First-principles data

Calculations on a Cu-on-Pb substitution in rock-salt PbS (Cu doping level: 12.5%) with r2SCAN+rVV10 yield a lattice parameter a of 5.880 Å, an average distance from the dopant site to its 6 nearest neighbors of 2.801 Å and a ΔV/V (per-atom volumes) of -3.106 %.

Calculations on ordered In0.5Ga0.5P (P-4m2) with r2SCAN meta-GGA yield a lattice parameter a of 4.003 Å and a c lattice constant of 22.87 Å.

Calculations on an Ag-on-Ti substitution (site 1 of 8) in Ti2Ta (P21/m) (sublattice concentration 1/32) with r2SCAN meta-GGA (remark: doubtful: the cells may differ in a second way, such as a distortion that only some of them made, so their differences needn't come from the stated change) yield a lattice parameter a of 8.470 Å, a lattice parameter b of 4.548 Å, a c lattice constant of 11.48 Å, an average distance from the dopant site to its 14 nearest neighbors of 3.069 Å and a ΔV/V (per-atom volumes) of -0.241 %.

Calculations on S substituting for O in FrBe2BO3F2 (R32) (1 in 12) with r2SCAN meta-GGA yield a lattice parameter a of 4.577 Å, a c lattice constant of 21.75 Å, an average distance from the dopant site to its nearest neighbor of 1.768 Å and a ΔV/V (per-atom volumes) of 3.517 %.